Calculated properties

## amorphous SiO2 with 4.1 F per nm², etch step (*O)SiF3 + F(g) → *O• + SiF4(g) (F• breaking the last Si-O back bond, from the Si side; once the site has reacted with 1 HF), at a site where one Si atom starts bonded to F at 1.56, F at 1.56, F at 1.57, O at 1.60 Å, 1.45 nm² cell
transition-state theory on HSE06-D3(BJ)//r²SCAN+rVV10 with a ωB97M-V cluster correction results
remark: r2SCAN+rVV10 missed its lab check on barriers; one patch of a glass that a learned potential made; one site of one small amorphous model; semilocal DFT tends to lower or remove radicals' barriers; the surface is metastable, as it has a lower form
log10(rate/s⁻¹) per free site, from the gas at 1 Torr and 25 °C: 3.4
log10(rate/s⁻¹) per free site, from the gas at 1 Torr and 250 °C: 3.7
log10(rate/s⁻¹) per free site, from the gas at 1 Torr and 600 °C: 4.0

## Al(111) surface, no adsorbates or surface termination groups, reaction InMe3 → InMe2* + Me* (dissociative adsorption), lateral cell area of 1.10 nm²
transition-state theory on rev-vdW-DF2//r²SCAN+rVV10 results
remark: r2SCAN+rVV10 missed its lab check on barriers
log10(rate/s⁻¹) per free site from the gas at 1 Torr, 400 °C: 4.3
log10 of the rate constant in s⁻¹ from the adsorbed state at 100 °C: 11.5
log10 of the rate constant in s⁻¹ from the adsorbed state at 200 °C: 11.7
log10 of the rate constant in s⁻¹ from the adsorbed state at 300 °C: 11.8
log10 of the rate constant in s⁻¹ from the adsorbed state at 400 °C: 11.9

## adsorbate-free GaAs(001)-β2(2×4), reaction Si2H6(g) → SiH3* + SiH3* (dissociative adsorption) at the two atoms of one dimer (bare As and bare As), dimer in the top layer, surface cell of 2.55 nm²
transition-state theory on r²SCAN+rVV10 results
remark: this method missed its lab check on barriers
log10(rate/s⁻¹) per free site from the gas at 1 Torr, 400 °C: -10.0
log10(rate/s⁻¹) per free site from the gas at 1 Torr, 550 °C: -7.7
log10(rate/s⁻¹) per free site from the gas at 1 Torr, 700 °C: -6.1
log10 of the rate constant in s⁻¹ from the adsorbed state at 400 °C: -3.4
log10 of the rate constant in s⁻¹ from the adsorbed state at 550 °C: -0.5
log10 of the rate constant in s⁻¹ from the adsorbed state at 700 °C: 1.5

## clean Si(111)-2×2 with adatoms, reaction SiF4(g) → SiF3* + F* (dissociative adsorption; SiF3 goes to the Si rest atom and F to the Si adatom) at an adatom and the nearest rest atom (bare Si and bare Si), lateral cell size 1.54 nm²
transition-state theory on RPBE//r²SCAN+rVV10 results
remark: r2SCAN+rVV10 missed its lab check on barriers
log10(r/s⁻¹) per free site from the gas at 1 Torr and 400 °C: -3.2
log10(r/s⁻¹) per free site from the gas at 1 Torr and 600 °C: -2.0
log10(r/s⁻¹) per free site from the gas at 1 Torr and 800 °C: -1.1
log10(r/s⁻¹) per free site from the gas at 1 Torr and 1000 °C: -0.5

## clean (2×2)-reconstructed InP(111)A surface, reaction H2O(g) → OH* + H* (dissociative adsorption; OH goes to the In atom and H to the P atom) at two bonded surface atoms (bare In and bare P), lateral cell area of 1.80 nm²
transition-state theory on HSE06-D3(BJ)//r²SCAN+rVV10 results
remark: r2SCAN+rVV10 missed its lab check on barriers
log10(rate/s⁻¹) per free site from the gas at 1 Torr, 400 °C: -2.1
log10(rate/s⁻¹) per free site from the gas at 1 Torr, 550 °C: -1.2
log10(rate/s⁻¹) per free site from the gas at 1 Torr, 700 °C: -0.5
log10 of the rate constant in s⁻¹ from the adsorbed state at 400 °C: 4.2
log10 of the rate constant in s⁻¹ from the adsorbed state at 550 °C: 5.7
log10 of the rate constant in s⁻¹ from the adsorbed state at 700 °C: 6.7

## bixbyite-structure In₂O₃(111) after fluorination, 10.1 F·nm⁻², etch step *InF3 + HF(g) → *InF3-F + H (on 1 O) (HF splitting its H-F bond), at a site with one In that starts bonded to O at 2.09, O at 2.17, O at 2.29, F at 2.11, F at 2.16 and F at 2.24 Å, 1.78 nm² cell
transition-state theory on RPBE//r²SCAN+rVV10 results
remark: not checked against measurements; a barrierless path may exist; a higher saddle may lie on the way; a lower path may exist; a surface atom is also pulled from its site; the surface has many forms, and lower ones may exist
log10(r/s⁻¹) for barrier crossing per vacant site from the gas at 1 Torr and 250 °C: -3.0
log10(r/s⁻¹) for barrier crossing per vacant site from the gas at 1 Torr and 600 °C: -0.7
log10 of the rate constant in s⁻¹ for reaction from the adsorbed state at 25 °C: -3.0
log10 of the rate constant in s⁻¹ for reaction from the adsorbed state at 250 °C: 4.0
log10 of the rate constant in s⁻¹ for reaction from the adsorbed state at 600 °C: 7.7

## otherwise hydrogen-covered germanium (001)-(2×1) surface, reaction GeCl4(g) → GeCl3* + Cl* (dissociative adsorption) at the two atoms of one dimer (bare Ge and bare Ge), lateral cell area of 2.56 nm²
transition-state theory on HSE06-D3(BJ)//r²SCAN+rVV10 results
remark: r2SCAN+rVV10 missed its lab check on barriers
log10(rate/s⁻¹) per free site from the gas at 1 Torr, 300 °C: 4.1
log10(rate/s⁻¹) per free site from the gas at 1 Torr, 400 °C: 3.8
log10(rate/s⁻¹) per free site from the gas at 1 Torr, 500 °C: 3.5
log10 of the rate constant in s⁻¹ from the adsorbed state at 300 °C: 10.0
log10 of the rate constant in s⁻¹ from the adsorbed state at 400 °C: 10.4
log10 of the rate constant in s⁻¹ from the adsorbed state at 500 °C: 10.6

## a-Si₃N₄ (NH₂ areal density = 4.3 nm⁻², NH areal density = 4.3 nm⁻²), etch step (*N)2(*NH)Si(OH) + H2O(g) → (*N)(*NH)Si(OH)2 + *NH (H2O breaking the Si-N back bond (to *N)), Si site with initial bond lengths Si-O 1.64 Å and Si-N 1.71, 1.79, 1.86 Å, breaking the 1.86 Å bond, 1.16 nm² cell
transition-state theory on HSE06-D3(BJ)//r²SCAN+rVV10 results
remark: r2SCAN+rVV10 missed its lab check on barriers; a higher saddle may lie on the way; its edge-sharing tetrahedra may be unusually reactive; one patch of a glass that a learned potential made; one site of one small amorphous model; the surface is metastable, as it has a lower form
log10(r/s⁻¹) for barrier crossing per vacant site from the gas at 1 Torr and 250 °C: -7.7
log10(r/s⁻¹) for barrier crossing per vacant site from the gas at 1 Torr and 600 °C: -3.8
log10 of the rate constant in s⁻¹ for reaction from the adsorbed state at 25 °C: -15.8
log10 of the rate constant in s⁻¹ for reaction from the adsorbed state at 250 °C: -3.9
log10 of the rate constant in s⁻¹ for reaction from the adsorbed state at 600 °C: 2.4